When HfZr$_2$SiO$_8$ in C222 is calculated with SevenNet-0 (machine-learned potential), the E$_{form}$ is -3.13 eV/atom. We ran PBE on Sc$_2$InAlN$_4$ in Cm and found that its average electron effective mass is 0.53 m0. When MnFe$_2$Al in I4/mmm (-1% biaxial strain in the (100) plane) is calculated with PET-OMat-S (machine-learned potential), the E(ε) − E(0) is 3.595 meV atom⁻¹ and the average in-plane normal stress (+ tensile, − compressive) is -5.151 GPa. When CsKTeCl$_6$ in F$\bar{4}$3m (+4.5% biaxial strain in the (111) plane, other dimensions held) is calculated with HSE06, the calculated smallest valence-to-conduction band gap at the same k-point is 3.723 eV. When Ba$_2$SrTi$_3$O$_9$ in Cmmm (at 5 GPa) is calculated with r2SCAN, the average electron effective mass is 0.61 m0. We ran PBEsol on MgHfZr$_2$ in Pmm2 (at 6 GPa) and found that its volume is 20.5 Å³ per atom. We ran TPSS on Mg$_4$ZrN$_4$ in P$\bar{4}$3m (+0.5% biaxial strain in the (001) plane) and found that its average electron effective mass is 0.36 m0. We ran revTPSS on GeBiSbS$_4$ in R3m (remark: doubtful: the gap is so narrow that the bands may be inverted) and found that its average electron effective mass is 1.10 m0.